With VASP (PBE, half hole), we obtain for the oxygen-bridged silicon dimer with NC– (left) and –SH (right) terminations at a strain of +2% a N 1s binding energy shift of -1.08 eV and a Si 2p core-level shift of the left atom of 1.42 eV.
With Quantum ESPRESSO (PBE, equivalent core), we obtain for HO–Si–CH2–Si–NH2 dimers a N 1s binding energy shift of 0.48 eV and a right-atom Si 2p core level shift of 1.06 eV.
With VASP (PBE, half hole), we obtain for the HS–Si–NH–Si–Cl dimer under +0.5% strain a N 1s binding energy shift of -1.22 eV and a right-atom Si 2p core level shift of 1.26 eV.
Calculations on the H2N–Si–NH–Si–H dimer under +1.5% strain with VASP (PBE, half hole) yield a N 1s binding energy shift of -0.11 eV and a right-atom Si 2p core level shift of 0.93 eV.
Calculations on F–Si(NH)–S–Si(O)–Cl dimers with VASP (PBE, initial state) yield a N 1s binding energy shift of -0.82 eV, a Si 2p core-level shift of the left atom of 0.75 eV and a right-atom Si 2p core level shift of 1.16 eV.
With VASP (PBE, half hole), we obtain for a surface with H3C–Si(NH)–Si–H dimers under +1.5% strain a N 1s binding energy shift of -1.44 eV, a Si 2p core-level shift of the left atom of 0.43 eV and a right-atom Si 2p core level shift of 0.01 eV.
With r2SCAN ΔSCF with a full core hole, we obtain for NC–Si–O–Si–H dimers at +0.5% strain a N 1s binding energy shift of -1.00 eV and a Si 2p core-level shift of the left atom of 1.47 eV.
Calculations on NC–Si–Si–OH dimers with VASP (PBE, half hole) yield a N 1s binding energy shift of -0.73 eV, a Si 2p core-level shift of the left atom of 0.65 eV and a right-atom Si 2p core level shift of 0.87 eV.
Calculations on the dimer-reconstructed HO–Si(O)–S–Si–NH2 surface (strain: −1%) with VASP (PBE, initial state) yield a N 1s binding energy shift of -0.65 eV and a Si 2p core-level shift of the left atom of 0.89 eV.
Calculations on the F–Si–O–Si(O)–NH2 dimer under −1% strain with VASP (PBE, half hole) yield a N 1s binding energy shift of 0.08 eV and a Si 2p core-level shift of the left atom of 2.07 eV.
Calculations on a +1.5%-strained surface of H2N–Si–Si–Cl dimers with Quantum ESPRESSO (PBE, equivalent core) yield a N 1s binding energy shift of -0.22 eV.
Calculations on the H2N–Si(O)–NH–Si–OH dimer on a +1% strained surface with Quantum ESPRESSO (PBE, equivalent core) yield a N 1s binding energy shift of 0.30 eV and a Si 2p core-level shift of the left atom of 1.86 eV.
Calculations on a surface of H3C–Si–NH–Si(O)–Br dimers strained by +0.5% with Quantum ESPRESSO (PBE, equivalent core) yield a N 1s binding energy shift of -0.53 eV and a right-atom Si 2p core level shift of 1.86 eV.
With VASP (PBE, half hole), we obtain for a surface with NC–Si(NH)–O–Si–Cl dimers at a strain of +1% a N 1s binding energy shift of -0.85 eV and a right-atom Si 2p core level shift of 1.61 eV.
With VASP (PBE, half hole), we obtain for the NH-bridged dimer HS–Si(O)–NH–Si–Cl with +0.5% applied strain a N 1s binding energy shift of -0.92 eV and a right-atom Si 2p core level shift of 1.42 eV.
With Quantum ESPRESSO (PBE, equivalent core), we obtain for H–Si(O)–NH–Si(O)–F dimers at −1% strain a N 1s binding energy shift of -0.10 eV.
Calculations on a −1% strained surface of HO–Si–CH2–Si–CN dimers with VASP (PBE, half hole) yield a N 1s binding energy shift of -0.69 eV, a Si 2p core-level shift of the left atom of 0.80 eV and a right-atom Si 2p core level shift of 0.97 eV.
Calculations on the H–Si(NH)–Si–OH dimer structure subjected to +0.5% strain with VASP (PBE, initial state) yield a N 1s binding energy shift of -0.29 eV and a Si 2p core-level shift of the left atom of 0.04 eV.
Calculations on a surface of NC–Si–NH–Si(O)–F dimers strained by −2% with r2SCAN ΔSCF with a full core hole yield a N 1s binding energy shift of -1.03 eV and a Si 2p core-level shift of the left atom of 1.29 eV.
With VASP (PBE, half hole), we obtain for a surface with H3C–Si(NH)–O–Si(O)–OH dimers, strained by +1.5% a N 1s binding energy shift of -1.77 eV and a right-atom Si 2p core level shift of 2.08 eV.
Calculations on a surface with H2N–Si(CH2)–Si–H dimers under +1.5% strain with Quantum ESPRESSO (PBE, equivalent core) yield a N 1s binding energy shift of -0.06 eV, a Si 2p core-level shift of the left atom of 0.57 eV and a right-atom Si 2p core level shift of 0.17 eV.
Calculations on the H-Si-NH-Si(O)-Cl surface dimer at −1% strain with Quantum ESPRESSO (PBE, equivalent core) yield a N 1s binding energy shift of -0.31 eV.
Calculations on a −2% strained surface of H2N–Si–NH–Si–NH2 dimers with r2SCAN ΔSCF with a full core hole yield a N 1s binding energy shift of 0.30 eV.
Calculations on the H2N-Si(NH)-Si-CH3 dimer structure at ε = +0.5% with VASP (PBE, initial state) yield a N 1s binding energy shift of 0.37 eV, a Si 2p core-level shift of the left atom of 0.49 eV and a right-atom Si 2p core level shift of 0.03 eV.
Calculations on the F–Si–O–Si(CH2)(O)–NH2 dimer under −1% strain with VASP (PBE, half hole) yield a N 1s binding energy shift of 0.84 eV and a Si 2p core-level shift of the left atom of 2.13 eV.
Calculations on H–Si(NH)–O–Si(NH)–OCH3 dimers at −1% strain with VASP (PBE, initial state) yield a N 1s binding energy shift of -0.83 eV and a right-atom Si 2p core level shift of 0.90 eV.
Calculations on the F–Si–O–Si(NH)(O)–NH2 dimer under −1% strain with VASP (PBE, half hole) yield a N 1s binding energy shift of 1.08 eV and a Si 2p core-level shift of the left atom of 2.20 eV.
With r2SCAN ΔSCF with a full core hole, we obtain for the NC–Si–CH2–Si–F dimer under +1.5% strain a N 1s binding energy shift of -1.12 eV and a right-atom Si 2p core level shift of 1.02 eV.
Calculations on a surface with HO–Si(NH)(O)–O–Si–Br dimers at a strain of +2% with Quantum ESPRESSO (PBE, equivalent core) yield a N 1s binding energy shift of -0.25 eV and a right-atom Si 2p core level shift of 1.56 eV.